Simulation summary

HfO2 (Pca21), Mg on Hf's site next to Ta on Hf's site, in its lowest form at each charge; r2SCAN (remark: not checked against measurements); relaxation volume in charge state -2 with the Fermi level at the valence band maximum 1.5 Å³; charge-state -2 relaxation volume, Fermi level pinned to the conduction band edge -2.1 Å³
ZB gallium(III) arsenide, interstitial iron atom, lowest formation energy configuration for each q; r2SCAN; relaxation volume in charge state +1 with the Fermi level at the valence band maximum 8.8 Å³; charge-state +1 relaxation volume, Fermi level pinned to the conduction band edge 26.5 Å³; linear strain dependence of the formation energy under in-plane biaxial tension on (001), defect charge +1, Fermi level pinned at the valence band edge -45 meV/%; dE_f/dε for uniaxial stress ∥ [110] (ε > 0 in tension, q = +1, E<sub>F</sub> = E<sub>VBM</sub>, min. over orientations) -27 meV/%; maximum strain derivative of the defect formation energy over orientations, uniaxial tension along [110], charge state +1, Fermi level at the VBM -18 meV/%
theta-aluminium oxide, substitutional magnesium on the aluminum site complexed with substitutional hafnium on the aluminum site, lowest formation energy configuration for each q; r2SCAN (remark: not checked against measurements); relaxation volume in charge state -1 with the Fermi level at the valence band maximum 16.9 Å³; charge-state -1 relaxation volume, Fermi level pinned to the conduction band edge 9.7 Å³
c-elemental silicon, substitutional antimony impurity complexed with a substitutional sulfur impurity, lowest formation energy configuration for each q; r2SCAN; V<sub>rel</sub> (q = 0) 9.9 Å³; formation energy sensitivity to equibiaxial tensile strain in the (001) plane for the defect with charge 0, ∂E<sub>form</sub>/∂ε -76 meV/%; strain derivative of the defect formation energy for uniaxial stress along [110] (tensile strain positive), charge state 0, minimum over defect orientations -69 meV/%; dE_f/dε for uniaxial stress ∥ [110] (ε > 0 in tension, q = 0, max. over orientations) -2 meV/%